DFT results

compound	space group	case	functional	remark	result
Cd$_{3}$HgZn$_{2}$Se$_{6}$	P3m1, #156	neutral v$_{\mathrm{Se}}$ (site 3 of 6), supercell size: 36 atoms	HSE06@PBE	doubtful	theoretical max. energy gap near E$_{F}$ 0.807 eV
Y$_{2}$HfZrO$_{7}$	Imma, #74	-	SevenNet-l3i5 (machine-learned potential)	-	VRH shear modulus G 88.21 GPa; Young's modulus (Voigt–Reuss–Hill average) 225.1 GPa; maximum zone-centre vibrational frequency of the computational cell 769.0 cm⁻¹; ΔE$_{mix}$ vs. Fd$\bar{3}$m Y$_{2}$Hf$_{2}$O$_{7}$ and Fd$\bar{3}$m Y$_{2}$Zr$_{2}$O$_{7}$ -0.148 meV per atom; Poisson's ratio (Voigt–Reuss–Hill average) 0.276; aggregate compressional wave velocity V$_{P}$ 6.723 km/s
W$_{2}$CSi	P$\bar{6}$m2, #187	-	PET-MAD-S 1.6 (machine-learned potential)	-	average volume per atom 13 Å^3/atom
rutile germanium dioxide	P4$_{2}$/mnm, #136	neutral v$_{\mathrm{Ge}}$, supercell size: 24 atoms	DFT (PBE)	-	total spin moment per cell 3.9 μB; largest single-site spin moment (m$_{max}$) 0.359 μB
TiPBr	Pmmn	-	PBE+D3(BJ)	-	a-axis length 3.504 Å; b 4.831 Å; c-axis length 7.575 Å; mass per unit volume 4.111 g cm⁻³; ⟨d$_{NN}$⟩ 2.476 Å; mean interlayer spacing ⟨d⟩ 7.575 Å
NiIrSi$_{2}$(100) surface	Pmn2$_{1}$, #31	film 6.9 angstroms in thickness	DFT (PBEsol)	-	density of electronic states g(E) within roughly 0.2 eV on either side of the Fermi level 0.552 states/eV per atom
In$_{2}$SeS	P6$_{3}$mc, #186	free-standing 2D crystal, 3-layer slab	optB88-vdW	doubtful	conduction band minimum below the vacuum level 5.4 eV
Ti$_{2}$SiGe	Pmmm, #47	-	DFT (PBEsol)	-	average volume per atom 15 Å^3/atom
GeSiO4	C2221	(110) surface, 10.2 Å film	PBE+D3(BJ)	-	conduction band minimum below the vacuum level 4.4 eV
BiSb$_{3}$Se$_{4}$Te$_{2}$	Pm, #6	-	PET-MAD-S 1.6+D3(BJ) (machine-learned potential)	-	VRH shear modulus G 18.82 GPa; Young's modulus (Voigt–Reuss–Hill average) 47.75 GPa; Poisson's ratio (Voigt–Reuss–Hill average) 0.269
CdMgS$_{2}$	P3m1, #156	-	HSE06@PBE	-	theoretical band gap 3.0 eV
Nb2WMoS8	Pmm2	Ta substituting for Mo, 1 in 4	PBE+D3(BJ)	-	a-axis length 3.241 Å; b 11.95 Å; c-axis length 5.623 Å; mean dopant-site bond length (CN = 6) 2.454 Å; change in average atomic volume 0.613 %
ZrNiGe2	Pmn21	-	DFT (PBE)	-	a-axis length 3.944 Å; b 6.080 Å; c-axis length 5.504 Å; mass per unit volume 7.427 g cm⁻³; ⟨d$_{NN}$⟩ 2.505 Å; shortest interatomic contact 2.430 Å
ZrMo$_{2}$S$_{6}$	Cm, #8	-	DFT (PBE)	-	theoretical band gap 0.0 eV
Sc2Ni2Sn	P4/mbm	(100) surface, 3.6 Å film	DFT (PBE)	-	density of electronic states g(E) within roughly 0.2 eV on either side of the Fermi level 0.762 states/eV per atom
ScZnAlO4	R3m	(11-20) surface, 8.0 Å film	DFT (PBE)	doubtful: it includes the strain energy of another functional's geometry	surface energy σ 1.1 J/m2
ZrNb$_{3}$C$_{4}$	R$\bar{3}$m, #166	W$_{\mathrm{Zr}}$, 1 in every 4 substituted	DFT (PBE)	-	density of electronic states g(E) within roughly 0.4 eV on either side of the Fermi level 0.353 states/eV per atom
Ti$_{2}$Ag(001) surface	I4/mmm, #139	film 17.8 angstroms in thickness	DFT (r2SCAN)	doubtful: it includes the strain energy of another functional's geometry	surface energy σ 2.9 J/m2
HfZrS$_{2}$Te$_{2}$	P3m1, #156	neutral v$_{\mathrm{Hf}}$, supercell size: 24 atoms	PBE+D3(BJ)	-	mean radial displacement of the defect's first coordination shell (positive outward) -0.062 Å; displacement d$_{max}$ of the most displaced host atom 0.364 Å
Hf3Zr3CN5	P2/m	-	DFT (r2SCAN)	-	density of electronic states g(E) within roughly 0.4 eV on either side of the Fermi level 0.278 states/eV per atom
platinum disulfide	-	free-standing 2D crystal	DFT (r2SCAN)	-	ionization energy 6.7 eV
HfZr2N3	I4/mmm	(110) surface, 6.8 Å film	DFT (PBEsol)	-	surface energy σ 1.6 J/m2
gallium niobate(010) surface	Cmmm, #65	film 6.7 angstroms in thickness	DFT (PBEsol)	-	ionization energy 7.3 eV
Li$_{3}$Ga$_{2}$(0001) surface	R$\bar{3}$m, #166	film 4.6 angstroms in thickness	DFT (PBE)	-	surface energy σ 0.7 J/m2
PbZnO$_{2}$	P4mm, #99	free-standing 2D crystal, 3-layer slab	r2SCAN+rVV10	doubtful	conduction band minimum below the vacuum level 3.5 eV
Bi$_{2}$Sb$_{4}$Te$_{9}$	Cm, #8	free-standing 2D crystal, 2-layer slab	PBE+D3(BJ)	-	cleavage energy E$_{cl}$ 0.5 J/m2
Li$_{4}$Br$_{3}$Cl	Pm$\bar{3}$m, #221	-	DFT (PBEsol)	-	maximum zone-centre vibrational frequency of the computational cell 236.1 cm⁻¹; ΔE$_{mix}$ vs. Fm$\bar{3}$m LiCl and Fm$\bar{3}$m LiBr 10.91 meV per atom
Ga$_{3}$SbAs$_{2}$	P3m1, #156	neutral Ga$_{\mathrm{i}}$, supercell size: 24 atoms	DFT (PBE)	-	displacement d$_{max}$ of the most displaced host atom 0.148 Å
wurtzite BP	P63mc	(11-20) surface, 7.9 Å film	RPBE	-	conduction band minimum below the vacuum level 4.5 eV
Hg$_{3}$STe$_{2}$	P3m1, #156	Ga$_{\mathrm{Hg}}$ (next to 4 Te), 1 in every 12 substituted	PET-OMat-S (machine-learned potential)	-	substitution energy E$_{sub}$ -0.5 eV
NaAlSi(100) surface	P4/nmm, #129	film 8.1 angstroms in thickness	RPBE+D3	-	conduction band minimum below the vacuum level 3.2 eV
lanthanum niobate(001) surface	I4$_{1}$/a, #88	film 11.5 angstroms in thickness	optB88-vdW	doubtful: it includes the strain energy of another functional's geometry	surface energy σ 1.0 J/m2